First-principles data

Crystal & Symmetry & Method & Remark & E$_{f}$ [eV per atom] \\
\hline
tetragonal CsCd$_{2}$GaSe$_{4}$ & #121 & LDA & doubtful: it includes the strain energy of another functional's geometry & -0.62 \\
orthorhombic TeOBr$_{2}$ & #29 & rVV10 & - & -0.76 \\
orthorhombic Y$_{4}$AsBiSb$_{2}$ & #65 & mBEEF & - & -1.32 \\
AlVPd2 & #123 & mBEEF & - & -0.64 \\
hexagonal ScNiGe & #186 & GGA-PBEsol & - & -0.83 \\
BaCaSi4 & C2221 & SCAN & doubtful: it includes the strain energy of another functional's geometry & -0.35 \\
rhombohedral CrZnSn$_{2}$O$_{6}$ & #146 & GGA-PBEsol & - & -1.55 \\
Bi2OSe2 & Cmc21 & vdW-DF2 & - & -0.68 \\